monoclinic Mg2Cd8S6Te3Se in Pm, #6 by hybrid DFT (HSE06) => avg. distance from Se to its 4 NNs 2.626 angstrom, avg. distance from Te to its 4 NNs 2.754 angstrom
monoclinic MgHgZn2Se2S2 in Cm, #8 by hybrid DFT (HSE06) => avg. distance from Se to its 4 NNs 2.539 angstrom, avg. distance from S to its 4 NNs 2.445 angstrom